Calculated properties

hcp Ru(0001) / 4 atomic planes of CsCl-type NiAl(110) / hcp Ru(0001) junction, stack given from the bottom up, 13/7/13 in-plane cell matching, maximum strain 1.5%, parallel close-packed rows / GGA-PBEsol (remark: the same calculation in r2SCAN missed its lab check; an idealized interface) / W_a of the upper Ru/NiAl interface: 4.33 J/m²
the Mo-terminated A15 Mo3Al(001) / 7 atomic planes of N-terminated rock-salt TiN(111) / Mo-terminated A15 Mo3Al(001) junction, listed from the bottom up, matched at 3:10:3 surface cells, strained by up to 3.1%, close-packed rows parallel / RPBE (remark: the same calculation in r2SCAN missed its lab check; an idealized interface; a lower structure may exist) / W_ad between TiN and the overlying Mo3Al: 3.10 J/m²
hcp-Os(0001)/bcc-Mo(110) interface, listed bottom to top, common cell with 15:14 surface unit cells, peak strain 0.7%, successive crystals' close-packed directions rotated 11° / GGA-PBEsol (remark: the same calculation in r2SCAN missed its lab check; an idealized interface) / work of adhesion between lower Os and upper Mo: 5.46 J/m²
MnP-type NiSi(010) / Si-terminated fluorite NiSi2(111) junction, listed bottom to top, common cell with 4:9 surface unit cells, peak strain 1.7%, successive crystals' close-packed directions rotated 13° / r²SCAN (remark: this method missed its lab check; an idealized interface) / W_ad (NiSi2 on NiSi): 2.13 J/m²
fcc Ir(111) / 6 atomic planes of Ta-terminated anti-CdI2-type Ta2N(0001) / fcc Ir(111) junction, lowest layer named first, shared in-plane supercell holding 9:7:9 surface cells, peak strain 0.2%, angle between close-packed rows across the lower interface 19°, across the upper 19°, metal on both sides oriented alike / GGA-PBEsol (remark: the same calculation in r2SCAN missed its lab check; an idealized interface) / W_a of the upper Ir/Ta2N interface: 6.07 J/m²
fcc Cu/fcc Ir (111) interface, most stable of 3 small trial structures, stack order bottom-up, domain matching of 13:12 surface cells, strains within 1.7%, 16° in-plane rotation between close-packed directions, random site exchange of ~25% of atoms between the two interfacial planes / GGA-PBEsol (remark: the same calculation in r2SCAN missed its lab check; the mixing is imposed, and needn't be stable) / work of adhesion between Cu (bottom) and Ir (top), including the demixing energy: 3.35 J/m²
Mo(110) under a methylated silica monolayer that faces it with 4 methyl groups per Si8O12 cell, a model of a low-k dielectric / r²SCAN (remark: not checked against measurements; an idealized interface) / work of adhesion per unit area: 0.036 J/m²
coincidence interface of Ir(111) with TiN(001), periodic interface cell with 16:11 surface cells, 4.3° between the lattices, TiN strain 3.6% × 0.3% / GGA-PBEsol (remark: the same calculation in r2SCAN missed its lab check; an idealized interface; the partner is strained, as a thick film wouldn't be; a lower structure may exist) / work of adhesion per unit area: 2.08 J/m²